ωB97M-V//ωB97X-D3(BJ) run on reaction RuO4⁺(g) → RuO3(g) + O⁺(g) (remark: not checked against measurements; the double hybrid and the other functionals disagree; spin-contaminated) finished: E_diss at 0 K = 4.98 eV
PBE0-D3(BJ)//ωB97X-D3(BJ) run on the gas-phase dissociative ionization e⁻ + SbH2(tBu) → SbH(tBu)⁺ (rearranged) + H + 2 e⁻ (remark: not checked against measurements) finished: thermodynamic energy threshold E_thr at 0 K = 10.21 eV
PBEsol + non-self-consistent spin-orbit coupling on rescaled r2SCAN geometries run on IrSi (Pnma, No. 62), self-supporting film (orientation (100), thickness 1.11 nm), 12 atomic layers, both faces Si-terminated and cut 1.00 Å above the next Ir layer finished: density of states at the Fermi level = 0.612 states/(eV atom)
binary-encounter-Bethe (BEB) theory on Hartree-Fock orbitals with an ωB97M-V threshold run on gaseous Al(tBu)Cl2, name: (tert-butyl)dichloroaluminium (remark: not checked against measurements) finished: Maxwellian EII rate coefficient at kT_e = 2 eV = 3.2e-16 m³/s, Maxwellian EII rate coefficient at kT_e = 3 eV = 3e-15 m³/s, Maxwellian EII rate coefficient at kT_e = 5 eV = 2.2e-14 m³/s, Maxwellian EII rate coefficient at kT_e = 10 eV = 1.3e-13 m³/s
r2SCAN+rVV10 run on wurtzite CoO(0001) with 5.7 bridging OH per nm² (a model of cobalt's native oxide), reaction BuSH → SBu* + H* (by S-H scission; BuSH = butanethiol), 1.40 nm² cell (remark: this method missed its lab check on barriers; a lower path may exist; an unconfirmed saddle) finished: transition-state energy relative to the separated reactants = -0.91 eV
r²SCAN run on amorphous InGaO_x (In/Ga = 1/2), O atom (bonded to 1 In and 2 Ga; 3.57 Å from the defect) at an O vacancy holding one H (charge +1; as H on metal; the missing O was bonded to 2 In and 2 Ga; nearest metals Ga at 1.8 Å, Ga at 2.2 Å, In at 2.3 Å, In at 2.7 Å and Ga at 3.5 Å) (remark: such values missed their lab check; a learned potential made the glass; includes a lasting rearrangement of the glass) finished: oxygen-17 quadrupolar coupling C_Q = 5.13 MHz, ηQ = 0.28
r2SCAN+rVV10 run on one Ta atom on free-standing monolayer 1H-MoSe2 with one Se vacancy in the upper face, where it lands from below finished: Bader charge on the Ta atom = 0.77 e, Hirshfeld spin moment of Ta = 3.15 Bohr magnetons, net spin moment = 3 Bohr magnetons, shortest Ta-Se distance = 2.59 angstrom
HSE06 on r2SCAN geometries run on amorphous mixed oxide of indium, gallium and zinc in the atomic proportions 2:1:1, Zn atom (bonded to 3 O at 1.83 to 1.92 Å), defect-free, quenched sample 1 (remark: such values missed their lab check; a learned potential made the glass) finished: C_Q (e²qQ/h) of ⁶⁷Zn = 58.1 MHz
PBEsol run on 5-atom Ni cluster on the Rh(111) surface, unreacted with the surface (remark: the same calculation in r2SCAN+rVV10 missed its lab check) finished: energy of the heaped or upright form less the flat-lying form = 1.04 eV
PBEsol on r2SCAN geometries run on AsIn (F-43m, No. 216), C substituting for In at the (110) antiphase boundary, after sliding sideways from the ideal structure, charge +1 (remark: not checked against measurements; the reference site may not be converged) finished: E_seg at the site nearest the fault plane, negative for binding = -0.675 eV
HISS run on substitutional nitrogen impurity (N_O) in low-density (5.53 g cm⁻³) amorphous InGaZnO4, at an O site originally bonded to Zn at 1.96 Å, In at 2.05 Å, In at 2.07 Å (remark: a learned potential made the glass; not checked against measurements, and a related check on crystals missed; one site in one model; includes a lasting rearrangement of the glass) finished: (+/−) thermodynamic transition level below the conduction band edge = 1.47 eV, (+/−) thermodynamic transition level above the valence band edge = 1.82 eV
r2SCAN + one-dimensional multiphonon theory with HSE06 coupling run on low quartz (O2Si), S atom occupying an O lattice site, net spin 1 μB at charge +1 and 0 μB at charge 0 (remark: such values missed their lab check badly, and real capture can be far faster) finished: hole capture cross-section σp at room temperature via direct multiphonon emission, defect charge q = 0 before capture = 3.7e-16 cm²